Compound  System  Theory  Remark  Result
F as an interstitial at the interface of NiSi0.5Ge0.5(10-1) on Si0.5Ge0.5(111)  1.88×10¹⁴ per cm²  DFT (r2SCAN)  another sort of site lies lower; the Fermi level reaches a band edge; a lone dopant may differ; an idealized interface; this method failed its lab check  barrier height for electrons (ΦB,n) 0.60 eV; ΦBp 0.00 eV
c-BN(001) with a Hf2Ni overlayer  -  r²SCAN with HSE06 band edges  this method failed its lab check  n-type Schottky barrier 3.37 eV; p-type Schottky barrier 2.41 eV
film of Ti2AlC(0001) on Ta3N5(001)  -  r²SCAN+rVV10  -  shortest interatomic distance across the interface 2.07 Å; interface dipole (ID) 1.56 eV
RuAl(111) on a SiO2(110) (I-42d) substrate  -  r²SCAN+rVV10 with HSE06 band edges  this method failed a lab check: a barrier's change between two metals on one substrate  n-type Schottky barrier 3.08 eV; p-type Schottky barrier 4.74 eV